First-principles data

Task: estimate the r2SCAN+rVV10 result for the (0001) surface of PdO$_2$ (palladium dioxide) [P$\bar{3}$m1].
Answer: ionization energy 7.74 eV

Q: What does r2SCAN+rVV10 give for the (100) surface of BeMoO$_4$ (beryllium molybdate) [I$\bar{4}$]?
A: The ionization energy is 8.83 eV.

Task: estimate the r2SCAN+D4 result for the (0001) surface of ZrF$_2$ (zirconium difluoride) [P6$_3$/mmc].
Answer: ionization energy 4.47 eV

Task: estimate the r2SCAN+rVV10 result for a CoRb$_3$Se$_3$(100) slab [Cmce].
Answer: ionization energy 3.60 eV

Q: What does r2SCAN give for a ZrHf$_2$O$_6$(110) slab [P4$_2$/mnm]?
A: The ionization energy is 7.14 eV.

Q: What does r2SCAN give for a GaP$_2$O$_2$N$_3$(010) slab [Pbam]?
A: The ionization energy is 7.44 eV.

Q: What does r2SCAN+rVV10 give for the (102) surface of In3GaN4 [I-42m]?
A: The ionization energy is 5.48 eV.

Task: estimate the r2SCAN+D4 result for the (100) surface of GaTeI [P21/c].
Answer: ionization energy 6.19 eV